Simulation summary

We ran PET-OMat-S (machine-learned potential) on VNbCo6 (P-6m2) and found that its volume is 11.5 Å³/atom.

We ran optB86b-vdW on Ni5Ti (No. 65) and found that its density of states within about 0.2 eV of the Fermi level is 1.033 states/eV per atom.

When double perovskite WCdBa2O6 is calculated with DFT-PBEsol, the Poisson's ratio (Hill average) is 0.313, the longitudinal speed of sound in a polycrystal is 5.216 km/s, the transverse speed of sound in a polycrystal is 2.720 km/s and the elastic Debye temperature is 372.5 K.

We ran DD-RSH-CAM on Bi2Ca2KCs (No. 99) and found that its calculated band gap is 1.68 eV.

When titanium nitride bromide (No. 166) (fixed ZrNBr cell) is calculated with MACE-MPA-0+D3(BJ) (machine-learned potential), the bulk modulus is 19 GPa.

When cubic FeCsO2 is calculated with DFT (r2SCAN) (remark: not the ground state), the lattice constant a is 8.602 Å, the density is 4.607 g/cm³ and the mean distance to the nearest neighbour is 2.288 Å.

When gamma-H4NI is calculated with DFT (LDA), the volume is 12.2 Å³/atom.

We ran PET-OMat-S (machine-learned potential) on GaFeMnMo (No. 216) and found that its volume is 12.6 Å³/atom.

When W2TaHfGe2 (No. 99) (fixed HfTaV2Ge2 cell) is calculated with PET-OMAD-S (machine-learned potential), the elastic constant C11 is 315.9 GPa, the elastic constant C12 is 384.1 GPa, the elastic constant C13 is 130.0 GPa, the elastic constant C33 is 471.2 GPa and the elastic constant C44 is 64.32 GPa.

We ran TM on VB3 (No. 166) and found that its volume is 7.7 Å³/atom.

We ran PET-OMat-S (machine-learned potential) on SnPdAg (No. 216) and found that its longitudinal speed of sound in a polycrystal is 3.258 km/s, its transverse speed of sound in a polycrystal is 0.858 km/s and its elastic Debye temperature is 104.9 K.

We ran hybrid DFT (HSE06) on rock salt tin antimonide (No. 225) and found that its calculated band gap is 0.00 eV. Measurements on SnSb (phase not stated) find a band gap of 0 eV (a metal, no gap).

When MgSO (Imm2) is calculated with DFT-PBEsol, the calculated band gap is 0.52 eV.

When Ni9Co3O16 (No. 115) is calculated with PBE+U, the formation energy is -1.16 eV/atom.

We ran PBEsol+DMFT on L12 Ni3Ge (Pm-3m) and found that its largest lasting moment of a d shell in the paramagnet is 0.085 μB, its largest instantaneous moment of a d shell is 1.005 μB and its mass enhancement of the quasiparticles is 1.554.

We ran r2SCAN+D3(BJ) on Ga7InSe7S (No. 156) (under an applied pressure of 3 GPa) and found that its calculated band gap is 1.20 eV.